Computed values

| Crystal | Symmetry | Functional | Remark | B/G | P-wave velocity VP [km/s] | vt [km/s] | Average elastic wave velocity vm [km/s] | θD [K] | Minimum lattice thermal conductivity [W m⁻¹ K⁻¹] | measured |
|---|---|---|---|---|---|---|---|---|---|---|
| Fe5RhAl6 | Cmmm, No. 65 | r2SCAN meta-GGA | metallic, and in good metals electrons carry most of the heat | 1.65 | 6.72 | 3.89 | 4.32 | 551 | 1.5 | - |
| Fe3(BO3)F3 | P63/m, No. 176 | r²SCAN+U | - | 2.47 | 6.21 | 3.18 | 3.57 | 471 | 1.4 | - |
| Y2Ni3AuGe4 | P-4m2, No. 115 | r2SCAN meta-GGA | metallic, and in good metals electrons carry most of the heat | 2.49 | 4.86 | 2.49 | 2.78 | 325 | 0.84 | - |
| TaW2Se4S2 | R3m, No. 160 | r²SCAN+rVV10 | metallic, and in good metals electrons carry most of the heat | 1.51 | 3.48 | 2.06 | 2.28 | 250 | 0.57 | - |
| Ti2BiSb3 | Fmm2, No. 42 | r2SCAN meta-GGA | metallic, and in good metals electrons carry most of the heat | 1.83 | 4.34 | 2.44 | 2.71 | 287 | 0.65 | - |
| CaSc2VO6 | P1, No. 1 | r²SCAN+U | - | 2.30 | 8.23 | 4.32 | 4.83 | 632 | 1.8 | - |
| gadolinium gallium garnet (Gd3Ga5O12) | - | r2SCAN meta-GGA | - | 2.01 | 6.38 | 3.49 | 3.89 | 508 | 1.4 | longitudinal speed of sound = 6.393 km/s (garnet, single crystal, 298 K, Hill average of single-crystal constants, adiabatic, ultrasonic pulse), transverse speed of sound = 3.528 km/s (garnet, single crystal, 293 K, Hill average of single-crystal constants, adiabatic, ultrasonic pulse), Debye temperature = 515 K (garnet, from elastic constants) |
| InSb2Te | P4/mmm, No. 123 | r²SCAN+rVV10 | metallic, and in good metals electrons carry most of the heat | 2.24 | 3.63 | 1.92 | 2.14 | 207 | 0.44 | - |
| Na2MgSiO4 | Pna21 | r2SCAN meta-GGA | - | 2.25 | 6.86 | 3.62 | 4.05 | 518 | 1.4 | - |
| YAgAl4Ge2 | R-3m, No. 166 | r2SCAN meta-GGA | metallic, and in good metals electrons carry most of the heat | 1.68 | 5.70 | 3.29 | 3.65 | 401 | 0.93 | - |
| SrAgGaF6 | P-31c, No. 163 | r2SCAN meta-GGA | - | 3.03 | 3.81 | 1.82 | 2.05 | 250 | 0.70 | - |
| Mn4SnSe8 | R-3m | r2SCAN meta-GGA | metallic, and in good metals electrons carry most of the heat | 1.44 | 3.54 | 2.12 | 2.35 | 242 | 0.52 | - |
| CsPt2S3 | R-3m, No. 166 | r²SCAN+rVV10 | - | 2.15 | 3.06 | 1.64 | 1.83 | 186 | 0.41 | - |
| Ti3Ru2Sn3 | P-62m | r2SCAN meta-GGA | metallic, and in good metals electrons carry most of the heat | 2.13 | 5.30 | 2.85 | 3.18 | 363 | 0.90 | - |
| AgCuZrSe3 | P21/m | r2SCAN meta-GGA | - | 3.58 | 3.02 | 1.36 | 1.54 | 164 | 0.41 | - |
| Y5Cu4Zn | P4/mmm | r2SCAN meta-GGA | metallic, and in good metals electrons carry most of the heat | 1.99 | 4.50 | 2.47 | 2.75 | 296 | 0.69 | - |
| RuIrTe4 | P2/m | r2SCAN meta-GGA | metallic, and in good metals electrons carry most of the heat | 2.03 | 4.49 | 2.45 | 2.73 | 282 | 0.63 | - |
| MgGa2Te3Se | P1, No. 1 | r²SCAN+rVV10 | - | 1.86 | 3.42 | 1.92 | 2.13 | 204 | 0.42 | - |
| RhIrO4 | Cmmm | r2SCAN meta-GGA | metallic, and in good metals electrons carry most of the heat | 2.60 | 6.65 | 3.35 | 3.76 | 511 | 1.5 | - |
| Sc6SbAs2P3 | C2/m | r2SCAN meta-GGA | metallic, and in good metals electrons carry most of the heat | 1.56 | 6.31 | 3.70 | 4.11 | 447 | 1.0 | - |
| Y6Ru5Pt | Immm | r2SCAN meta-GGA | metallic, and in good metals electrons carry most of the heat | 2.33 | 4.68 | 2.44 | 2.73 | 301 | 0.73 | - |
| Y6Ge2SiTe3 | C2/m, No. 12 | r²SCAN+rVV10 | metallic, and in good metals electrons carry most of the heat | 1.52 | 4.74 | 2.80 | 3.11 | 307 | 0.63 | - |
| Mo2AlSi | P4mm | r2SCAN meta-GGA | metallic, and in good metals electrons carry most of the heat | 1.52 | 7.40 | 4.38 | 4.86 | 593 | 1.5 | - |
| Sc6PtAs2 | P-62m, No. 189 | r2SCAN meta-GGA | metallic, and in good metals electrons carry most of the heat | 1.90 | 5.28 | 2.94 | 3.27 | 356 | 0.83 | - |